Au2 F8 Zn1 (P2₁/c, No. 14), Au-197 Moessbauer spectrometry by r²SCAN => quadrupole splitting (Au) -2.77 mm/s, field gradient Vzz (Au) -26.1 ×10²¹ V/m², field gradient's asymmetry (Au) 0.09
Ir1 Mo1 Ta6 (I4/mmm, No. 139), Ir-193 Moessbauer spectrometry by r²SCAN => quadrupole splitting (Ir) 0.39 mm/s, field gradient Vzz (Ir) 2.56 ×10²¹ V/m², field gradient's asymmetry (Ir) 0.00